At the HSE06 level, CrMo2S4 (C2/c) shows a calculated smallest direct gap of 0.97 eV. According to GW (G0W0 from r2SCAN), Sb2S3 (C2/m) has a calculated smallest direct gap of 1.94 eV, a renormalisation factor Z at the valence-band maximum of 0.74, a CBM quasiparticle weight Z of 0.78, a calculated band-gap energy (incl. SOC) of 1.87 eV and a calculated smallest direct gap including spin–orbit coupling (SOC) of 1.89 eV. Experimentally, Sb2S3 (Pnma) has a smallest direct gap of 1.72 eV (single crystal, optical absorption) and a band gap of 1.7 eV (0 K). At the HSE06 level, InIrF6 (C2/m) shows a calculated smallest direct gap of 3.56 eV, a calculated band-gap energy (incl. SOC) of 3.24 eV and a calculated smallest direct gap including spin–orbit coupling (SOC) of 3.26 eV. At the HSE06 level, AgScSn2Te4 (P2/m) shows a calculated smallest direct gap of 0.39 eV, a calculated band-gap energy (incl. SOC) of 0.06 eV and a calculated smallest direct gap including spin–orbit coupling (SOC) of 0.27 eV. According to HSE06, YScIrO6 (P-31c) has a calculated smallest direct gap of 1.79 eV. According to HSE06, MnIn2OsO8 (Cmmm) has a calculated smallest direct gap of 1.17 eV. According to HSE06, ordered NaSe0.75S0.25 (P3m1) has a calculated smallest direct gap of 1.59 eV, a calculated band-gap energy (incl. SOC) of 1.46 eV and a calculated smallest direct gap including spin–orbit coupling (SOC) of 1.46 eV. At the HSE06 level, ordered In0.5Ga0.5F2 (Cmcm) shows a calculated smallest direct gap of 4.13 eV and a calculated band-gap energy (incl. SOC) of 3.65 eV.